Simulation summary

Compound; Space group; Case; Theory; Remark; Result
4H-silicon carbide; P63mc; substitutional phosphorus on the carbon site (PC) (site 2 of 2), site fraction 1/16; r²SCAN; -; "cell length a 3.114 Å; c lattice constant 10.21 Å; average nearest-neighbor distance at the 4-coordinate dopant site 2.169 Å; atomic volume change ΔΩ/Ω0 3.845 %"
ordered Ga0.5Al0.5N(11-20) surface; R-3m; 5.9 Å thick film; MACE-MPA-0 (machine-learned potential); -; E_surf 1.79 J/m^2
Cs2Rb2Au7Sn2; R3m; -; LAK; doubtful: it includes the strain energy of another functional's geometry; energy of mixing ΔE_mix (reference states: Cs4Au7Sn2 and Rb4Au7Sn2, both in space group R-3m) 0.408 meV per atom
BaNiS2(100) surface; P4/nmm; 10.8 Å thick film; LDA; -; E_vac − EF 3.96 eV
ordered Ta0.5Nb0.5P2(010) surface; Cm; 8.1 Å thick film; revTPSS; -; E_vac − EF 4.39 eV
K4PtNiH4(110) surface; P4/mmm; 11.4 Å thick film; GGA-PBEsol; -; "geometric slab thickness excluding atomic radii 8.645 Å; shortest interatomic distance 1.563 Å"
Sn3Si2CGe4(100) surface; Imm2; 8.0 Å thick film; r²SCAN; -; E_vac − EF 4.59 eV
NaMnO2 (sodium manganese dioxide); P2/c; neutral interstitial oxygen (O_i), cell size N_atoms = 32; GGA-PBE; -; "calculated widest DOS gap near the Fermi level EF 1.438 eV; calculated energy separation between the highest filled and lowest empty states 1.438 eV"